DFT results

ordered GaSe₀.₅S₀.₅ (P6₃mc, no. 186), 2D form, 2 ML by DFT-LDA -> directionally averaged hole effective mass (harmonic mean) 2.868 m_0
Al₂In₃As₄P (P1, no. 1) by DFT-LDA -> directionally averaged hole effective mass (harmonic mean) 0.091 m_0
MgCd₂SeTe₂ (P3m1, no. 156) by DFT (PBE) -> directionally averaged hole effective mass (harmonic mean) 0.252 m_0
ordered InSe₀.₇₅S₀.₂₅ (Pmn2₁, no. 31) by RPBE+D3 -> directionally averaged hole effective mass (harmonic mean) 0.192 m_0
2H-WSSe, 2D form, 2 ML by PBE+D3(BJ) -> directionally averaged hole effective mass (harmonic mean) 1.070 m_0
Mg3ZnSn2Ge2N8 (P1) by DFT (PBE) -> directionally averaged hole effective mass (harmonic mean) 0.510 m_0, mixing enthalpy with respect to Pc Zn₂SnGeN₄ and Pc Mg₂SnGeN₄ -3.399 meV per atom
ordered Sn₀.₂₅Si₀.₇₅O₂ (P2, no. 3) by PBE+D3 (remark: doubtful) -> directionally averaged hole effective mass (harmonic mean) 1.388 m_0
ZrHf₃Se₆S₂, 2D form by rev-vdW-DF2 -> directionally averaged hole effective mass (harmonic mean) 0.188 m_0, mixing energy relative to isostructural Hf₃ZrS₈ and Hf₃ZrSe₈ sheets -2.815 meV per atom
CdI2-type PtO₂ by rev-vdW-DF2 -> directionally averaged hole effective mass (harmonic mean) 2.329 m_0
Bi₂Sb₂S₃TeSe₂ (Cm, no. 8) by PBE+D3(BJ) -> directionally averaged hole effective mass (harmonic mean) 0.288 m_0, mixing enthalpy with respect to Cm Bi₂Sb₂S₃Te₃ and Cm Bi₂Sb₂S₃Se₃ 5.885 meV per atom
yttrium scandium indium nitride Y₂Sc₂InN₅ (C2/m, no. 12) by DFT-LDA -> directionally averaged hole effective mass (harmonic mean) 0.557 m_0
GaAlIn₄Se₃S₃ (Cm, no. 8) by PBE+D3(BJ) -> directionally averaged hole effective mass (harmonic mean) 0.428 m_0, mixing enthalpy with respect to Cm In₄Ga₂Se₃S₃ and Cm In₄Al₂Se₃S₃ -8.649 meV per atom
tetradymite (Bi₂Te₂S) (R3̄m, no. 166), 2D form, 1 ML by r2SCAN+D3(BJ) -> directionally averaged hole effective mass (harmonic mean) 0.347 m_0
ordered Sn₀.₅Ge₀.₅Se₂ (C2/m, no. 12) by r2SCAN+rVV10 (remark: doubtful: the gap is so narrow that the bands may be inverted) -> directionally averaged hole effective mass (harmonic mean) 0.625 m_0
PbSe (Cmcm), sheet, 4 layers by rev-vdW-DF2 (remark: doubtful) -> directionally averaged hole effective mass (harmonic mean) 0.178 m_0
Hf2ZrS4Te2 (C2/m) by optB88-vdW -> directionally averaged hole effective mass (harmonic mean) 0.314 m_0
ordered MoS₁.₅Se₀.₅ (P2₁/m, no. 11), 2D form, 3 ML by rev-vdW-DF2 -> directionally averaged hole effective mass (harmonic mean) 0.921 m_0
ordered In₀.₂Al₀.₈Sb (Imm2, no. 44) by vdW-DF-cx -> directionally averaged hole effective mass (harmonic mean) 0.142 m_0
Zn₂Mg₂S₃Se (Pmm2, no. 25) by TASK -> directionally averaged hole effective mass (harmonic mean) 0.832 m_0
HfCa₂GeO₆ (Fm3̄m, no. 225) by r2SCAN meta-GGA (remark: doubtful) -> directionally averaged hole effective mass (harmonic mean) 1.181 m_0
ordered InSe₀.₅S₀.₅ (P3m1, no. 156) by GLLB-SC -> directionally averaged hole effective mass (harmonic mean) 0.272 m_0
CsRbPdBrCl5 (Imm2) by r2SCAN meta-GGA (remark: doubtful) -> directionally averaged hole effective mass (harmonic mean) 1.472 m_0
Mg2Cd2HgSSe4 (Pm) by DFT (PBEsol) -> directionally averaged hole effective mass (harmonic mean) 0.203 m_0, mixing enthalpy with respect to R3m Cd₄HgSSe₄ and R3m Mg₄HgSSe₄ 0.551 meV per atom
Al₂Ag₂Se₃S (C2, no. 5) by DFT (PBEsol) -> directionally averaged hole effective mass (harmonic mean) 0.415 m_0, mixing enthalpy with respect to I4̄2d AgAlSe₂ and I4̄2d AgAlS₂ 2.456 meV per atom